Simulation summary

## MoPt₂S₁₂Sn₂W [C2]
PBE0 results
remark: doubtful: it includes the strain energy of another functional's geometry
energy of mixing from PtSnMoS6 and PtSnWS6 in the P312 structure: -1.028 meV/atom